Computed values

compound; system; method; remark; result
OH-terminated α-cristobalite SiO2(101) bearing 4.9 single Si–OH groups per square nanometer; "Hf atom (in C8H19HfN2O2; bonded to 2 N and 2 O, and to 2 O of the surface) of the adsorbed product of the step O-Hf(NEtMe)3* + AcOH → O-Hf(NEtMe)2(OAc)* + HNEtMe (earlier: Hf(NEtMe)4 binds at O-H and loses NEtMe as HNEtMe), coverage 0.61 per nm²"; r²SCAN+rVV10; the product may have lower forms; "min. Hf-N bond distance 2.01 Å; longest Hf–N bond 2.02 Å; min. Hf-O bond distance 2.22 Å; longest Hf–O bond 2.27 Å; shortest adsorbate–surface Hf–O distance 1.99 Å; largest Hf(adsorbate)–O(surface) bond distance 2.54 Å"
bare (010)-oriented β-Ga2O3 surface; "Hf atom (in C6H18HfN3; bonded to 3 N, and to 2 O of the surface) of the adsorbed product of the step Hf(NMe2)4 → Hf(NMe2)3* + NMe2*, coverage 0.73 per nm²"; r²SCAN+rVV10; "the surface is metastable, as it has a lower form; the product may have lower forms"; "min. Hf-N bond distance 2.05 Å; longest Hf–N bond 2.27 Å; shortest adsorbate–surface Hf–O distance 1.89 Å; largest Hf(adsorbate)–O(surface) bond distance 2.11 Å; perpendicular height above the outermost heavy atom of the adsorbate-free substrate 1.7 Å"
bare Pnma-NiSi(010) (shortest cell edge along b); Hf atom (bonded to 4 N, and to Si and Ni of the surface) of intact adsorbed Hf(NMe2)4, coverage 0.44 per nm²; r²SCAN+rVV10; "the thin slab distorts; the surface is metastable, as it has a lower form; partly dissociated, with a bond stretched by over 18%"; "min. Hf-N bond distance 2.04 Å; longest Hf–N bond 2.41 Å; d(Hf–Si_surf) 2.96 Å; d(Hf–Ni_surf) 2.99 Å; perpendicular height above the outermost heavy atom of the adsorbate-free substrate 2.2 Å"
hydroxylated α-Al2O3(0001), with 15.3 bridging OH per nm²; "Hf atom (in a molecule with no bond to the surface; bonded to 4 N) of intact adsorbed Hf(NEt2)4, coverage 0.73 per nm²"; r²SCAN+rVV10; -; "min. Hf-N bond distance 2.03 Å; longest Hf–N bond 2.07 Å; perpendicular height above the outermost heavy atom of the adsorbate-free substrate 4.3 Å"